Calculated properties

| Crystal | System | Theory | Remark | Result |
|---|---|---|---|---|
| clean Si(001)-2×1 with a lateral cell of four dimers | reaction SiH2Cl2(g) → SiHCl2* + H* (dissociative adsorption) at the two atoms of one dimer (bare Si and bare Si), A = 1.18 nm² per surface cell | transition-state theory on r2SCAN+rVV10 | this method missed its lab check on barriers; a barrierless path may exist | log10 of the number of barrier crossings per second per free site from the gas at 1 Torr, 400 °C 1.9; log10 of the number of barrier crossings per second per free site from the gas at 1 Torr, 600 °C 1.9; log10 of the number of barrier crossings per second per free site from the gas at 1 Torr, 800 °C 1.9; log10 of the number of barrier crossings per second per free site from the gas at 1 Torr, 1000 °C 2.0; log₁₀ of the first-order rate constant for reaction from the adsorbed state, in s⁻¹, at 400 °C 10.1; log₁₀ of the first-order rate constant for reaction from the adsorbed state, in s⁻¹, at 600 °C 10.6 |
| gas-phase reaction GeMe2Cl2 → GeMeCl2 + Me | - | CCSD(T)//PBE0-D3(BJ) | - | bond dissociation enthalpy at 298 K 337.0 kJ mol⁻¹ |
| amorphous HfO2 with 6.7 OH/nm² | reaction O-H* + HfI4 → O-HfI3* + HI at a full inhibitor layer of acetylacetone (enol) (bound by Hacac + OH* → C5H7O2* + H2O; 3.3 per nm²), cell footprint 1.19 nm², gas pressure set to 10 Pa | transition-state theory on ωB97M-V//r2SCAN+rVV10 | not checked against measurements; a surface atom is drawn up, over an unknown barrier; an unconfirmed saddle; one patch of a glass that a learned potential made; with estimated vibrations | Arrhenius activation energy of the surface reaction starting from the adsorbed state at 250 °C 1.13 eV; log10 of the rate constant from the adsorbed state in s⁻¹ at 250 °C 1.5; decadic logarithm of the reverse reaction rate constant, k in s⁻¹, at 250 °C 6.9; log10 of the reaction probability per surface collision at 250 °C -10.9 |
| CH2C(O)CCHCHC* dissociation to CHC(O)CCHCHC* + H* at the (211) surface of rhodium | - | RPBE//rev-vdW-DF2 | not checked against measurements | reaction energy at infinite separation of the adsorbed species 0.18 eV |